Simulation summary

Formula, System, Method, Remark, O–N bond distance [Å], Harmonic wavenumber of the highest localised defect vibration (host immobilised) [cm⁻¹], AIM charge q(O) of that atom [e], AIM charge q(N) of that atom [e]
N_O in amorphous Ga-Zn oxide (Ga:Zn = 1:1), "charge +1, as N bonded to an O, with O bonded to Zn at 2.00 Å, Zn at 2.12 Å, Zn at 2.22 Å, Zn at 2.44 Å, and N bonded to Ga at 1.91 Å, Ga at 2.06 Å, Zn at 2.06 Å", r2SCAN meta-GGA, a learned potential made the glass; the holes would rather be in the valence band, 1.560, 738, -0.88, -0.93